surface step Ir(C₂H₄)₂(acac)* → Ir(C₂H₄)₂* + acac* on the Ir(100) surface, acac: acetylacetonate; optB88-vdW//rev-vdW-DF2 (remark: the same calculation in rev-vdW-DF2 missed its lab check; it probably has a faster way to split; DFT didn't follow the whole path); E_a from the adsorbed reactant 0.28 eV; apparent activation barrier, referenced to the gas-phase reactant -3.19 eV